Q: What does HSE06 give for the Ir interstitial in beta-Si₃N₄ (P6₃/m) (charge +2, spin 1/2, about Ci symmetry, nucleus: N with 3 Si at 1.75 to 1.76 Å and 1 Ir at 2.53 Å, 2.53 Å from the atom with the most spin, mean of 2 alike)?
A: The ¹⁴N HFC principal value A_ii (lowest in magnitude) is 13.6 MHz, the ¹⁴N HFC principal value A_ii (second largest in magnitude) is 13.7 MHz, the principal ¹⁴N hyperfine coupling constant of largest magnitude is 33.0 MHz and the core spin-polarisation contribution to the ¹⁴N Fermi contact term is -6.13 MHz.

Task: estimate the HSE06 result for Li on Ga's site next to Zn on Ga's site in wurtzite GaN (P63mc) (charge -1, spin 1, about Cs symmetry, nucleus: N with 2 Ga at 1.92 Å, 1 Zn at 2.00 Å and 1 Li at 2.19 Å, 3.56 Å from the atom with the most spin).
Answer: ¹⁴N HFC principal value A_ii (lowest in magnitude) -4.36 MHz, ¹⁴N HFC principal value A_ii (second largest in magnitude) -5.41 MHz, principal ¹⁴N hyperfine coupling constant of largest magnitude 47.9 MHz and core spin-polarisation contribution to the ¹⁴N Fermi contact term -18.2 MHz